{"compound": "Nb4MoCo3", "space_group": "P4/mmm", "method": "DFT (PBEsol)", "density of states within about 0.4 eV of the Fermi level [states/eV per atom]": 1.141}